Calculated properties

Formula; Space group; System; Method; Remark; Result
amorphous indium gallium zinc oxide with an atomic ratio of In:Ga:Zn = 1:1:4; -; no defects; r2SCAN; "such values missed their lab check; a learned potential made the glass"; "site- and sample-averaged magnitude of the quadrupolar coupling C_Q for ¹⁷O (4 quenched samples) 3.06 MHz; smallest site-averaged ¹⁷O C_Q magnitude among 4 quenched models 2.97 MHz; average magnitude of the ¹⁷O quadrupole coupling constant C_Q, highest of 4 melt-quenched structures 3.11 MHz; scatter (1σ) of the mean size of the quadrupole coupling C_Q of ¹⁷O (over 4 quenched samples) 0.06 MHz; mean size of the quadrupole coupling C_Q of ⁶⁷Zn (mean over 4 quenched samples) 19.8 MHz; mean size of the quadrupole coupling C_Q of ⁶⁷Zn (lowest of 4 quenched samples) 18.3 MHz"
cubic yttrium(III) oxide; Ia-3; Nb at the Y position (Nb_Y), site 8a, first coordination shell 6 × O, average site–O distance 2.28 Å; r²SCAN with HSE06 band edges; a further charge may be stable; "highest thermodynamically stable charge state 2 e; lower limit of the stable charge states -1 e"